| Formula | Symmetry | Case | Theory | Computed smallest direct gap [eV] |
|---|---|---|---|---|
| trigonal ordered SnS₁.₈Se₀.₂ | P3m1 | - | PBE | 1.133 |
| orthorhombic BiSbO₄ (bismuth antimonate) | Cmmm | 12 GPa | HSE06@PBE | 3.158 |